compound, symmetry, system, functional, remark, result, experimental value
Ca2RuRhO6, C2/m, "(110) surface, 11.9 Å film", SevenNet-0 (machine-learned potential), -, surface formation energy 1.12 J/m², -
HgTeSe2, -, "As replacing Se in a sheet, substitution level 1/24", DFT (LDA), -, EA 5.39 eV, -
CsKNa2Te2, P4mm, "neutral interstitial Ne atom, 24-atom supercell", DD-r²SCANH, -, calculated widest band gap in the vicinity of the Fermi level 3.542 eV; calculated gap between the highest occupied and lowest unoccupied levels 3.542 eV, -
ZrCoNiZn, I-4m2, -, DFT-PBEsol, "doubtful: the cells may differ in a second way, such as a distortion that only some of them made, so their differences needn't come from the stated change", density of states N(E) averaged over approximately E_F ± 0.4 eV 0.722 states/eV per atom, -
CsK2OCl, P4/mbm, -, r²SCAN-L, -, atomic volume 29.4 Å3/atom, -
IrNi5, P-62m, "(10-10) surface, 7.5 Å film", DFT-PBEsol, -, surface formation energy 2.50 J/m², -
TiNiAl5, R3m, "Si substituting for Al (site 5 of 5), 1 in 20", DFT-HSE06, -, density of states N(E) averaged over approximately E_F ± 0.4 eV 0.353 states/eV per atom, -
Pb2Bi2S5, P-3m1, "sheet, 2 layers", DFT-HSE06, -, IP 6.45 eV, -
HgO, C2/c, "Cu replacing Hg, substitution level 1/18", DFT (LDA), doubtful, net magnetic moment of the simulation cell (spin only) 0.000 Bohr magnetons; maximum local spin moment 0.000 Bohr magnetons, -
Zr2TiSiO8, Cmm2, -, DFT-HSE06, -, calculated widest band gap in the vicinity of the Fermi level 3.864 eV; calculated gap between the highest occupied and lowest unoccupied levels 3.864 eV, -
ordered Sn0.25Si0.25Ge0.5, Imm2, -, SevenNet-0 (machine-learned potential), -, formation energy from the elements 0.05 eV/atom, -
IrSnS4, C2/m, "free-standing 2D crystal, 1 ML", r²SCAN+SOC, doubtful: it includes the strain energy of another functional's geometry, formation energy from the elements -0.42 eV/atom, -
VO, -, "(11-20) slab, ~9 Å thick, outermost O replaced by S", DFT-PBEsol, -, density of states N(E) averaged over approximately E_F ± 0.2 eV 0.731 states/eV per atom, -
ordered Hf0.25Zr0.75N, P-6m2, "neutral vacant Zr site (site 1 of 2), 32-atom supercell", DFT-r2SCAN, -, density of states N(E) averaged over approximately E_F ± 0.4 eV 0.257 states/eV per atom, -
SrAg2Te2(10-11) surface, P-3m1, 3.5-Å-thick slab, DFT-r2SCAN, -, IP 4.27 eV, -
NbW3Se8, Pmm2, -, rev-vdW-DF2, -, density of states N(E) averaged over approximately E_F ± 0.4 eV 0.318 states/eV per atom, -
Ba2Pd6BSb, C2/m, -, MS0, -, density of states N(E) averaged over approximately E_F ± 0.4 eV 0.492 states/eV per atom, -
Ta2PdAl3(10-10) surface, P6_3/mmc, 4.5-Å-thick slab, r²SCAN+SOC, -, density of states N(E) averaged over approximately E_F ± 0.2 eV 0.865 states/eV per atom, -
Hf3ZrSe5Te3, P1, "Nb replacing Hf (next to 4 Se and 2 Te), substitution level 1/6", r²SCAN+D3(BJ), -, calculated gap between the highest occupied and lowest unoccupied levels 0.000 eV, -
Mo3ReS7Te, Pm, "neutral vacant S site (site 2 of 7), 24-atom supercell", vdW-DF-C09, -, density of states N(E) averaged over approximately E_F ± 0.4 eV 0.394 states/eV per atom; net magnetic moment of the simulation cell (spin only) 0.002 Bohr magnetons; maximum local spin moment 0.001 Bohr magnetons, -
CsCl2(0 1 0) surface, C2/m, 11.8-Å-thick slab, DFT-HSE06, -, IP 6.05 eV, -
VRh6Ga, P4/mmm, "Ir replacing Rh (next to 8 Rh and 4 V), substitution level 1/24", r²SCAN-L, -, density of states N(E) averaged over approximately E_F ± 0.4 eV 0.883 states/eV per atom, -
RbFeSe2, C2/c, -, DFT-PBEsol, -, maximum local spin moment 2.743 Bohr magnetons, "ordered moment = 2.66 μB (for Fe, moment perpendicular to chain)"
Hf2TiC2(1 0 0) surface, C2/m, 9.5-Å-thick slab, r²SCAN+SOC, -, density of states N(E) averaged over approximately E_F ± 0.2 eV 0.566 states/eV per atom, -